DFT results

## YNiF6 (P-1)
r2SCAN+U results
Vzz at the Y nucleus: 6.75 ×10²¹ V/m²
EFG asymmetry parameter η at the Y site: 0.55
Vzz at the Ni nucleus: 16.0 ×10²¹ V/m²
EFG asymmetry parameter η at the Ni site: 0.33
size of the Ni NMR quadrupolar coupling CQ: 62.7 MHz
position of the highest-frequency peak in the nickel NQR spectrum: 31.9 MHz

## BaCaPdO3 (C2/m)
r²SCAN results
Vzz at the Ba nucleus: -7.77 ×10²¹ V/m²
EFG asymmetry parameter η at the Ba site: 0.28
size of the Ba NMR quadrupolar coupling CQ: 44.4 MHz
position of the highest-frequency peak in the barium NQR spectrum: 22.5 MHz
Vzz at the Ca nucleus: -2.10 ×10²¹ V/m²
EFG asymmetry parameter η at the Ca site: 0.08

## K2Ni(CO3)2·4H2O (P21/c)
r2SCAN+U+rVV10 results
Vzz at the K nucleus: 1.77 ×10²¹ V/m²
EFG asymmetry parameter η at the K site: 0.04
size of the K NMR quadrupolar coupling CQ: 2.58 MHz
position of the highest-frequency peak in the potassium NQR spectrum: 1.29 MHz
Vzz at the Ni nucleus: 1.18 ×10²¹ V/m²
EFG asymmetry parameter η at the Ni site: 0.72

## La3Cr2AmV2O12 (P2)
r2SCAN+U results
Vzz at the Cr nucleus: 0.80 ×10²¹ V/m²
EFG asymmetry parameter η at the Cr site: 0.88
size of the Cr NMR quadrupolar coupling CQ: 2.89 MHz
position of the highest-frequency peak in the chromium NQR spectrum: 1.62 MHz
Vzz at the V nucleus: 6.83 ×10²¹ V/m²
EFG asymmetry parameter η at the V site: 0.77

## Ni2Zn5 (P4/mbm)
r²SCAN results
Vzz at the Ni nucleus: -1.49 ×10²¹ V/m²
EFG asymmetry parameter η at the Ni site: 0.58
size of the Ni NMR quadrupolar coupling CQ: 5.85 MHz
position of the highest-frequency peak in the nickel NQR spectrum: 3.09 MHz

## Ti8Ni3Pd (P4/mmm)
r²SCAN results
Vzz at the Pd nucleus: -4.27 ×10²¹ V/m²
EFG asymmetry parameter η at the Pd site: 0.00
size of the Pd NMR quadrupolar coupling CQ: 68.1 MHz
position of the highest-frequency peak in the palladium NQR spectrum: 20.4 MHz

## LaBiSb (Cmcm)
r2SCAN+rVV10 results
Vzz at the La nucleus: 1.98 ×10²¹ V/m²
EFG asymmetry parameter η at the La site: 0.93
size of the La NMR quadrupolar coupling CQ: 9.88 MHz
position of the highest-frequency peak in the lanthanum NQR spectrum: 1.92 MHz
Vzz at the Bi nucleus: 89.4 ×10²¹ V/m²
EFG asymmetry parameter η at the Bi site: 0.64

## Fe2C (P-31m)
r²SCAN results
Vzz at the Fe nucleus: -2.05 ×10²¹ V/m²
EFG asymmetry parameter η at the Fe site: 0.11